HSE06-D3(BJ)//r2SCAN+rVV10 predicts that the reaction Zr* + 4 F* + 2 HCl(g) → Zr vacancy + ZrF2Cl2(g) + 2 HF(g) at a top Zr atom (originally bonded to already come out onto the surface, 6.4 Å from its site, and has 6 F) on fluorinated monoclinic ZrO2(-111), with 18.0 F per nm² (in a rebuilt form of the surface, 1.33 nm² cell) (remark: r2SCAN+rVV10 missed its lab check on which materials etch; the surface has many rebuilt forms, and lower ones may exist; the surface is metastable, as it has a lower form) has an overall reaction energy per atom removed of 2.75 eV.
RPBE//r2SCAN+rVV10 predicts that the reaction Al* + 3 F* + 2 CO(g) → Al vacancy + AlF3(CO)2(g) at a top Al atom (originally bonded to 3 F and 3 O) on (0001) surface of fluorinated α-Al$_{2}$O$_{3}$, 10.2 F atoms/nm² (for a reconstructed variant of the surface, lateral cell area 1.37 nm²) (remark: not checked against measurements; the starting site has a lower form; the surface has many rebuilt forms, and lower ones may exist) has an overall reaction energy per atom removed of 2.13 eV.
r2SCAN+rVV10 predicts that the reaction Hf* + 4 F* + 3 CH4(g) → HfF(CH3)3(g) + 3 HF(g) at the added Hf atom (originally bonded to 6 F) on HfF$_{4}$(100) with an extra HfF$_{4}$ formula unit (lateral cell area of 1.52 nm²) (remark: this method missed its lab check on which materials etch) has an overall reaction energy per atom removed of 9.35 eV.
r2SCAN+rVV10 predicts that the reaction Mg* + 2 Cl* + C2H6(g) → Mg vacancy + MgCl(C2H5)(g) + HCl(g) at a top Mg atom (originally bonded to 5 Cl) on MgCl2(10-14) (1.56 nm² cell) (remark: this method missed its lab check on which materials etch) has an overall reaction energy per atom removed of 5.81 eV.
rev-vdW-DF2//r2SCAN+rVV10 predicts that the reaction Ga* + 3 F* + 3 H2O(g) → Ga vacancy + Ga(OH)3(g) + 3 HF(g) at a top Ga atom (originally bonded to 3 F and 2 O) on fluorinated β-Ga$_{2}$O$_{3}$ (010) surface with an F coverage of 11.6 nm⁻² (lateral cell area of 1.37 nm²) (remark: r2SCAN+rVV10 missed its lab check on which materials etch; the surface is metastable, as it has a lower form) has an overall reaction energy per atom removed of 4.60 eV.
ωB97M-V//r2SCAN+rVV10 predicts that the etch reaction CdF2(s) + CH4(g) → CdF(CH3)(g) + HF(g) of bulk solid CdF$_{2}$ (space group Fm-3m) (remark: only r2SCAN+rVV10 has a lab check's verdict) has an overall reaction energy per atom removed of 3.64 eV.
r2SCAN+rVV10 predicts that the reaction Zr* + 4 F* + C2H6(g) → ZrF3(C2H5)(g) + HF(g) at the added Zr atom (originally bonded to 6 F) on β-ZrF$_{4}$(100) plus one ZrF$_{4}$ formula unit (lateral cell area of 1.54 nm²) (remark: this method missed its lab check on which materials etch) has an overall reaction energy per atom removed of 4.47 eV.
RPBE//r2SCAN+rVV10 gives the reaction Hf* + 4 Cl* + NMe3(g) → Hf vacancy + HfCl4(NMe3)(g) at a top Hf atom (originally bonded to 4 O and 3 Cl) on Cl-covered monoclinic HfO$_{2}$($\bar{1}$11), 9.2 Cl atoms/nm² (lateral cell area of 1.31 nm²) (remark: not checked against measurements; includes the strain of a crowded layer; may include a rearrangement of the surface) an overall reaction energy per atom removed of -2.79 eV.
rev-vdW-DF2//r2SCAN+rVV10 predicts that the etch reaction ZnCl2(s) + TMEDA(g) → ZnCl2(TMEDA)(g) (TMEDA = tetramethylethylenediamine) of bulk solid ZnCl$_{2}$ (space group Pna21) (remark: only r2SCAN+rVV10 has a lab check's verdict) has an overall reaction energy per atom removed of -0.38 eV.
ωB97M-V//r2SCAN+rVV10 predicts that the reaction Ga* + 3 F* + CH4(g) → Ga vacancy + GaF2(CH3)(g) + HF(g) at a top Ga atom (originally bonded to 5 F) on GaF$_{3}$(01$\bar{1}$2) (5-fold-coordinated site) (lateral cell area of 2.01 nm²) (remark: r2SCAN+rVV10 missed its lab check on which materials etch) has an overall reaction energy per atom removed of 5.03 eV.
RPBE//r2SCAN+rVV10 predicts that the reaction Ni* + 2 Cl* + CO(g) → NiCl2(CO)(g) at the added Ni atom (originally bonded to 4 Cl) on NiCl$_{2}$(10$\bar{1}$4) with an extra NiCl$_{2}$ formula unit (lateral cell area of 1.44 nm²) (remark: not checked against measurements; another spin state is close in energy; its electronic state is in doubt) has an overall reaction energy per atom removed of -0.43 eV.
HSE06-D3(BJ)//r2SCAN+rVV10 gives the etch reaction LaF3(s) + 3 C2H6(g) → La(C2H5)3(g) + 3 HF(g) of bulk solid LaF$_{3}$ (space group P-3c1) (remark: only r2SCAN+rVV10 has a lab check's verdict) an overall reaction energy per atom removed of 12.44 eV.
RPBE//r2SCAN+rVV10 gives the reaction Sc* + 3 F* + 2 Al(CH3)3(g) → Sc vacancy + ScF(CH3)2(g) + 2 AlF(CH3)2(g) at a top Sc atom (originally bonded to 6 F) on ScF3(100) at its sixfold site (1.62 nm² cell) (remark: r2SCAN+rVV10 missed its lab check on which materials etch; includes a rearrangement of the surface; the vacancy's form may be peculiar to r2SCAN+rVV10) an overall reaction energy per atom removed of 5.30 eV.
RPBE//r2SCAN+rVV10 gives the reaction Al* + 3 F* + Zn(C2H5)2(g) → Al vacancy + AlF2(C2H5)(g) + ZnF(C2H5)(g) at a top Al atom (originally bonded to 5 F) on amorphous-state AlF$_{3}$ (lateral cell area of 1.39 nm²) (remark: r2SCAN+rVV10 missed its lab check on which materials etch; one site of one small amorphous model) an overall reaction energy per atom removed of 2.89 eV.
ωB97M-V//r2SCAN+rVV10 predicts that the reaction Hf* + 4 F* + pyridine(g) → Hf vacancy + HfF4(py)(g) (py = pyridine) at a top Hf atom (originally bonded to 6 F) on amorphous-state HfF$_{4}$ (lateral cell area of 1.39 nm²) (remark: not checked against measurements; one site of one small amorphous model) has an overall reaction energy per atom removed of 1.87 eV.
ωB97M-V//r2SCAN+rVV10 predicts that the etch reaction SnF4(s) + 3 HCl(g) → SnFCl3(g) + 3 HF(g) of bulk solid SnF$_{4}$ (space group I4/mmm) (remark: only r2SCAN+rVV10 has a lab check's verdict) has an overall reaction energy per atom removed of 0.74 eV.
r2SCAN+rVV10 predicts that the etch reaction ZnF2(s) + 2 HI(g) → ZnI2(g) + 2 HF(g) of bulk ZnF2 (space group P42/mnm) has an overall reaction energy per atom removed of 1.01 eV.
HSE06-D3(BJ)//r2SCAN+rVV10 predicts that the reaction Zn* + 2 HCl(g) + en(g) → Zn vacancy holding 2 H + ZnCl2(en)(g) (en = ethylenediamine) at a top Zn atom (originally bonded to 3 O) on bare wurtzite ZnO(10-10) (1.34 nm² cell) (remark: not checked against measurements) has an overall reaction energy per atom removed of -2.87 eV.
ωB97M-V//r2SCAN+rVV10 predicts that the reaction In* + 3 F* + Hacac(g) → In vacancy + InF2(acac)(g) + HF(g) at a top In atom (originally bonded to 6 F) on InF$_{3}$(01$\bar{1}$2) (lateral cell area of 1.17 nm²) (remark: r2SCAN+rVV10 missed its lab check on which materials etch) has an overall reaction energy per atom removed of 3.89 eV.
RPBE//r2SCAN+rVV10 gives the reaction In* + 3 F* + HNMe2(g) → In vacancy + InF2(NMe2)(g) + HF(g) at a top In atom (originally bonded to 3 O and 3 F) on F-terminated bixbyite In$_{2}$O$_{3}$(111) (3.4 F nm⁻²) (lateral cell area of 1.78 nm²) (remark: r2SCAN+rVV10 missed its lab check on which materials etch) an overall reaction energy per atom removed of 4.32 eV.
r2SCAN+rVV10 gives the etch reaction 1/2 Y2O3(s) + 3 HCl(g) + 2 CO(g) → YCl3(CO)2(g) + 1.5 H2O(g) of bulk solid Y$_{2}$O$_{3}$ (space group Ia-3) an overall reaction energy per atom removed of -0.02 eV.
rev-vdW-DF2//r2SCAN+rVV10 gives the etch reaction CoCl2(s) + pyridine(g) → CoCl2(py)(g) (py = pyridine) of bulk solid CoCl$_{2}$ (space group R-3m) (remark: only r2SCAN+rVV10 has a lab check's verdict) an overall reaction energy per atom removed of 0.57 eV.
r2SCAN+rVV10 gives the etch reaction 1/2 Fe2O3(s) + 3 Hacac(g) → Fe(acac)3(g) + 1.5 H2O(g) of bulk Fe2O3 (space group R-3c) (remark: another spin state is close in energy) an overall reaction energy per atom removed of 0.15 eV.
r2SCAN+rVV10 gives the reaction Ag* + Cl* + CH4(g) → Ag vacancy + Ag(CH3)(g) + HCl(g) at a top Ag atom (originally bonded to 4 Cl) on AgCl(100) (lateral cell area of 1.81 nm²) (remark: this method missed its lab check on which materials etch; the whole slab distorted, so it may not be the real surface) an overall reaction energy per atom removed of 4.55 eV.
r2SCAN+rVV10 gives the etch reaction Co(s) + 2 PF3(g) → Co(PF3)2(g) of bulk Co (space group P63/mmc) an overall reaction energy per atom removed of 1.95 eV.
RPBE//r2SCAN+rVV10 gives the reaction Y* + 3 F* + PMe3(g) → Y vacancy + YF3(PMe3)(g) at a top Y atom (originally bonded to 8 F) on YF$_{3}$(010) (lateral cell area of 1.66 nm²) (remark: not checked against measurements) an overall reaction energy per atom removed of 2.55 eV.
RPBE//r2SCAN+rVV10 predicts that the etch reaction MgF2(s) + HCl(g) → MgFCl(g) + HF(g) of bulk solid MgF$_{2}$ (space group P42/mnm) (remark: only r2SCAN+rVV10 has a lab check's verdict) has an overall reaction energy per atom removed of 2.86 eV.
rev-vdW-DF2//r2SCAN+rVV10 predicts that the reaction Ti* + 4 CH3COOH(g) → Ti vacancy holding 4 H + Ti(CH3COO)4(g) at a top Ti atom (originally bonded to 5 O) on clean (110) facet of rutile-structured TiO$_{2}$ (lateral cell area of 1.15 nm²) (remark: r2SCAN+rVV10 missed its lab check on which materials etch; sensitive to the slab's thickness) has an overall reaction energy per atom removed of -1.14 eV.
RPBE//r2SCAN+rVV10 gives the reaction Hf* + 4 F* + 4 Hhfac(g) → Hf vacancy + Hf(hfac)4(g) + 4 HF(g) at a top Hf atom (originally bonded to 6 F) on amorphous-state HfOF$_{2}$ (lateral cell area of 1.39 nm²) (remark: r2SCAN+rVV10 missed its lab check on which materials etch; one site of one small amorphous model) an overall reaction energy per atom removed of 2.07 eV.
RPBE//r2SCAN+rVV10 predicts that the reaction Al* + 3 F* + 3 HNMe2(g) → Al vacancy + Al(NMe2)3(g) + 3 HF(g) at a top Al atom (originally bonded to 4 F and 2 O) on amorphous-state AlOF (for a reconstructed variant of the surface, lateral cell area 1.39 nm²) (remark: r2SCAN+rVV10 missed its lab check on which materials etch; one site of one small amorphous model) has an overall reaction energy per atom removed of 6.43 eV.
r2SCAN+rVV10 gives the reaction La* + 3 Cl* + Hacac(g) → La vacancy + LaCl2(acac)(g) + HCl(g) at a top La atom (originally bonded to 8 Cl) on LaCl$_{3}$(10$\bar{1}$0) (lateral cell area of 1.96 nm²) (remark: this method missed its lab check on which materials etch) an overall reaction energy per atom removed of 4.32 eV.
RPBE//r2SCAN+rVV10 gives the reaction La* + 3 HCl(g) + 2 PMe3(g) → La vacancy holding 3 H + LaCl3(PMe3)2(g) at a top La atom (originally bonded to 6 O) on bare hexagonal La2O3(0001) (1.20 nm² cell) (remark: not checked against measurements; the last uptake includes an O atom's return to its site) an overall reaction energy per atom removed of -3.09 eV.